Computed values

- orthorhombic rubidium tetracyanoplatinate [Imma], electron carriers: HSE06+SOC S (300 K, doping 1e+18 cm⁻³) -479 μV K⁻¹, S (300 K, doping 1e+19 cm⁻³) -285 μV K⁻¹, S (300 K, doping 1e+20 cm⁻³) -126 μV K⁻¹, S (300 K, doping 1e+21 cm⁻³) -30 μV K⁻¹
- tetragonal Cs2In3 [I4/mmm], electron carriers: HSE06+SOC S (900 K, doping 1e+18 cm⁻³) -122 μV K⁻¹, S (900 K, doping 1e+19 cm⁻³) -137 μV K⁻¹, S (900 K, doping 1e+20 cm⁻³) -133 μV K⁻¹, S (900 K, doping 1e+21 cm⁻³) -63 μV K⁻¹